We ran DFT (PBEsol) on Sc₃YN₂ (space group P6₃/mmc) (-1.2% biaxial strain in the (0001) plane) and found that its density of states within about 0.4 eV of the Fermi level is 0.684 states/eV per atom, its energy relative to the unstrained cell is 4.158 meV/atom and its mean in-plane stress, positive in tension is -3.495 GPa.